DFT-r2SCAN gives NiAs-type platinum monobismuthide (space group P6₃/mmc) a compression modulus of 119 GPa.
r²SCAN+rVV10 predicts that tetragonal KBa₄Sb₃O (space group I4/mcm) has a compression modulus of 29 GPa.
r²SCAN+U gives monoclinic cobalt hydroxybromide (Co₂(OH)₃Br) (space group C2/m) a compression modulus of 62 GPa.
DFT-r2SCAN predicts that LaAu2InGe (space group P4/nmm) has a compression modulus of 93 GPa.
DFT-r2SCAN gives orthorhombic Y₃Zn₃Ge (space group Imm2) a compression modulus of 72 GPa.
DFT-r2SCAN gives tetragonal BaCaRh₂N₂ (space group P-4m2) a compression modulus of 108 GPa.
DFT-r2SCAN gives tetragonal Mg₂TaAl₅ (space group I4/mmm) a compression modulus of 92 GPa.
r²SCAN+rVV10 predicts that orthorhombic C₁₂H₈CdN₁₀S₂ (space group Aea2) has a compression modulus of 15 GPa.
r²SCAN+rVV10 predicts that orthorhombic KSrPS₄ (space group Pnma) has a compression modulus of 23 GPa.
r²SCAN+rVV10 predicts that monoclinic C₁₂H₂₄Br₂CaN₆O₇ (space group C2) has a compression modulus of 18 GPa.
DFT-r2SCAN predicts that monoclinic Hf₆C₅O (space group C2/m) has a compression modulus of 242 GPa.
DFT-r2SCAN predicts that tetragonal LaMgRhGe₂ (space group I-4m2) has a compression modulus of 100 GPa.